Calculated properties

compound	system	theory	remark	preferred charge state for a Fermi level at the valence band top of amorphous La$_2$O$_3$ [e]	stable charge state at the CBM of amorphous La$_2$O$_3$ [e]
O vacancy with 2 of its neighboring O swapped for 2 N, near the a-La$_2$O$_3$/a-SiO$_2$ interface	1.8 Å from interface 1 on the amorphous La$_2$O$_3$ side	DFT-r2SCAN	one site in one model; shallow levels aren't counted; involves a charge at which two N have bonded as N2 or its anion; the defect moves or rebonds away from this site; includes a wider rearrangement of the stack	6	0.00